First-principles data

Crystal & Space group & Case & Method & Result \\
\hline
delta′-NbN & P63/mmc & +0.8% uniaxial strain along [0001] & SevenNet-l3i5 (machine-learned potential) & energy relative to the unstrained cell 0.881 meV/atom; uniaxial stress, positive in tension 3.327 GPa \\
Sn$_6$SSe$_3$Te$_2$ & Pmm2 & - & SevenNet-0 (machine-learned potential) & volume 29.5 Å³/atom \\
ZnGePAs & R3m & - & HSE06 & volume 21.7 Å³/atom \\
Ta5Re & P4/mmm & - & HSEsol & density of states within about 0.2 eV of the Fermi level 0.652 states/eV per atom \\